Simulation summary

Formula, Case, Theory, Remark, Weak-field ordinary Hall coefficient at 295 K [×10⁻¹⁰ m³/C]
NaCl-type lutetium bismuthide, r2SCAN-optimized geometry, LAK + Boltzmann transport with a constant mean free path, "the same calculation in r2SCAN missed its lab check; without dispersion, so weakly bound layers or chains may lie too far apart; the mean Hall coefficient's sign depends on the scattering that is assumed", -8.71